With r2SCAN, we obtain for the complex formed by fluorine at an interstitial site and oxygen at an interstitial site in zinc-blende SiGe (an ordered alloy, charge -1, Cs symmetry, atom: the defect's O, with 1 Si and 1 Ge as neighbours) (remark: the defect has a further local mode, which wasn't calculated) an on-site IFC along the stiffest principal axis (rest of the lattice fixed) of 40.2 eV/Å², an on-site IFC (intermediate axis, other atoms fixed) of 13.6 eV/Å² and an on-site force constant along the softest direction (all other atoms fixed) of 1.48 eV/Å².
Calculations on the complex formed by carbon substituting for oxygen and hydrogen at an interstitial site in HfO$_2$ (hafnium dioxide) (Pca2$_1$) (charge -1, at a 4-fold site of O, C1 symmetry, atom: the defect's C, with 1 H, 4 Hf and 3 O as neighbours) with r2SCAN yield an on-site IFC along the stiffest principal axis (rest of the lattice fixed) of 47.2 eV/Å², an on-site IFC (intermediate axis, other atoms fixed) of 23.1 eV/Å² and an on-site force constant along the softest direction (all other atoms fixed) of 15.5 eV/Å².